Computed values

According to HSE06 hybrid DFT, an interstitial H atom close to the interface between SiO₂ and Si(001) (model no. 2) (0.1 Å into the Si from interface 2, bonded to 2 Si at charge +1, bonded to 1 Si at charge -1) (remark: one site in one model; one charge is only metastable; this method missed its lab check) has a transition level above valence band of Si (0/-1) of 1.17 eV, a transition level below conduction band of Si (0/-1) of -0.04 eV, a transition level above valence band of amorphous SiO2 (0/-1) of 4.90 eV and a transition level below conduction band of amorphous SiO2 (0/-1) of 2.57 eV.

At the r2SCAN meta-GGA level, the N dopant at the O site of amorphous Ga-Zn-O with cation ratio Ga:Zn = 2:1 (at an O site originally bonded to Ga at 1.86 Å, Ga at 1.92 Å, Ga at 2.02 Å) (remark: a learned potential made the glass; not checked against measurements, and a related check on crystals missed; the RPA puts such levels lower in energy; one site in one model; includes a lasting rearrangement of the glass) shows a transition level below conduction band (+1/-1) of 1.26 eV.

At the HISS level, substitutional Cl at the O site in a-InGaZnO with In:Ga:Zn = 1:2:1 (Fermi level at the conduction band minimum, against ½Cl2 and ½O2) (remark: a learned potential made the glass; not checked against measurements) shows a standard deviation over sites of the formation energy (charge +1) of 0.53 eV.

According to rev-vdW-DF2, the surface reaction CH₃OH_ads → CH₂OH_ads + H_ads on Rh(111) with 3.0 × 10¹⁴ cm⁻² of preadsorbed CH₂CHCH₂ (1.01 nm² cell) (remark: this method missed its lab check on clean surfaces' barriers; any barrier to entering the layer is left out) has an energy of the transition state relative to the gas-phase reactant of 0.22 eV.

According to ωB97X-D3(BJ), gaseous AuF2⁻ (singlet, anion of: gold difluoride) has a Hirshfeld charge on the Au atom of -0.03 e and a Hirshfeld charge on each F atom of -0.48 e.

At the RPA+rSE@PBEsol//r²SCAN+rVV10 level, InMe3 adsorbed on bare anatase TiO2(101) (coverage 0.86 per nm², intact) (remark: not checked against measurements) shows an adsorption energy (negative if bound) of -1.40 eV.

At the ωB97X-D3(BJ) level, gaseous MnMe2⁺ (quintet, cation of: dimethylmanganese) shows a zero-point energy of 1.897 eV.

According to harmonic transition-state theory on r²SCAN+rVV10//rev-vdW-DF2, the reaction CH3C(CH2)(CH3)N* → CH3C(CH2)CH3* + N* on Mo(111) (remark: the same calculation in rev-vdW-DF2 missed its lab check on barriers) has a log10 of the forward rate constant in s⁻¹ (200 °C) of 8.4, a log10 of the forward rate constant in s⁻¹ (300 °C) of 9.3, a log10 of the forward rate constant in s⁻¹ (400 °C) of 9.9 and a log10 of the backward rate constant in s⁻¹ (300 °C, per site at unit coverages) of 3.1.

According to HSE06 on r²SCAN+rVV10 geometries, orthorhombic HfO₂ (Pbcn, nonpolar) doped with 3.12 cation% Al and 1.56 anion% F (stress-free, one quasi-random Hf31AlO63F cell) (remark: not checked against measurements) has an energy relative to the polar Pca21 phase of -13.3 meV per formula unit.

According to HSE06 on r²SCAN geometries, a Zn atom (neighbours O at 1.86, 1.99, 2.00 and 2.03 Å; H at 1.80 Å; nearest metal Zn at 3.00 Å; 1.8 Å from the defect) at an O vacancy holding two H (charge +1; as two H on metals; the missing O was bonded to 3 In and 1 Zn; nearest metals In at 2.2 Å, In at 2.2 Å, In at 2.5 Å, Zn at 2.6 Å and In at 3.3 Å) in In-Zn-O in the amorphous phase (In:Zn at. ratio 2:1) (remark: a learned potential made the glass; the structure isn't a minimum in HSE06; the isotropic part lacks core polarization; this form is never the stable one in HSE06) has an isotropic ⁶⁷Zn hyperfine coupling of -65.2 MHz, a principal ⁶⁷Zn hyperfine value (smallest in size) of -53.1 MHz, a principal ⁶⁷Zn hyperfine value (middle in size) of -59.3 MHz and a principal ⁶⁷Zn hyperfine value (largest in size) of -83.2 MHz.

At the HSE06-D3(BJ)//r²SCAN+rVV10 level, the reaction [CHO2]* + Hf(NMe2)4 → NMe2* + [CHO2]Hf(NMe2)3 (Hf(NMe2)4 = tetrakis(dimethylamido)hafnium) at a full inhibitor layer of HCOOH (bound by HCOOH + OH* → CHO2* + H2O; 4.1 per nm²), less one molecule per cell, on amorphous SiO₂ film surface with an areal OH density of 4.1/nm² (1.45 nm² cell) (remark: not checked against measurements; one patch of a glass that a learned potential made; the slab has a lower form) shows a reaction energy (from the separated reactants to the adsorbed products) of -1.59 eV and a reaction energy (from the separated reactants to the separated products) of -0.89 eV.

According to r²SCAN on r²SCAN+rVV10 geometries, one Ne atom in amorphous Si3N4 (at one cell's bottleneck, in a ring of 5 Si and 5 N atoms, centred 1.69 Å from the nearest atom of the undisturbed glass, closest contact Ne to N 2.07 Å) (remark: not checked against measurements; a learned potential made the glass) has a barrier to permeation (highest point of the easiest path through the glass, relative to the free gas) of 4.21 eV and a barrier to diffusion (highest point of the easiest path through the glass, relative to the lowest site) of 3.53 eV.

According to ωB97M-V//ωB97X-D3(BJ), the gas-phase dissociative ionization e⁻ + C2F5CN → CF3CFCN + F⁺ + 2 e⁻ (parent molecule: pentafluoropropionitrile) has a thermochemical threshold energy at 0 K of 21.97 eV.

According to RPBE-D3//r²SCAN+rVV10, NMe3 adsorbed on hydroxylated monoclinic HfO2(-111), with 2.3 terminal OH and 2.3 bridging OH per nm² (coverage 0.76 per nm², intact) (remark: not checked against measurements) has an adsorption energy (negative if bound) of -1.23 eV.

At the optB88-vdW//rev-vdW-DF2 level, H₂* → 2 H* on O-precovered Ru(0001) (11.8 O/nm²) (1.02 nm² cell) (remark: not checked against measurements; a stray imaginary mode, so a lower structure may lie near) shows a reaction energy (each species adsorbed separately) of -0.04 eV.

According to DFT (PBEsol), In₄PdCa (Cmcm) (r2SCAN structure, axes a < c < b) has a ballistic conductance per area (across the (001) plane) of 0.453 ×10¹⁵ S/m², a ballistic conductance per area (across the (100) plane) of 0.530 ×10¹⁵ S/m², a ballistic conductance per area (across the (010) plane) of 0.401 ×10¹⁵ S/m², a ballistic conductance per area (across the (110) plane) of 0.527 ×10¹⁵ S/m², a ballistic conductance per area (across the (101) plane) of 0.507 ×10¹⁵ S/m² and a ballistic conductance per area (across the (011) plane) of 0.460 ×10¹⁵ S/m².